Calculated properties

At the DSH level, Ni replacing Fe (Ni<sub>Fe</sub>) (site 1 of 2) in Rb<sub>4</sub>K<sub>2</sub>Fe<sub>2</sub>O<sub>5</sub> [Cm, monoclinic] (1/4 substitution) shows a calculated largest E<sub>g</sub> near the Fermi energy of 3.039 eV, a calculated HOMO-LUMO gap of 3.039 eV, a total spin moment per cell of 2 Bohr magnetons and a largest on-site spin moment of 3.729 Bohr magnetons. At the DFT (PBEsol) level, NiAgAl<sub>3</sub> [P3m1, trigonal] shows a density of states within about 0.4 eV of the Fermi energy of 0.222 states/eV per atom. According to DFT (r2SCAN), Sr<sub>2</sub>SeH<sub>2</sub> [C2/m, monoclinic] (remark: doubtful) has a direction-averaged hole mass m<sub>h</sub> (harmonic mean) of 0.949 mₑ. At the DFT (PBEsol) level, Ta replacing Zr (Ta<sub>Zr</sub>) (13-fold site) in Zr<sub>6</sub>CoIn<sub>2</sub> [P-62m, hexagonal] (1/18 substitution) shows a density of states within about 0.4 eV of the Fermi energy of 1.091 states/eV per atom.